Simulation summary

| compound | symmetry | system | method | calculated smallest direct gap [eV] |
|---|---|---|---|---|
| cubic LiYAuIn | F-43m | lattice fixed to that of LiYAuAl | HSE06 hybrid DFT | 1.407 |
| orthorhombic Ba2SrMgS4 | Cmmm | - | r2SCAN+rVV10 | 2.616 |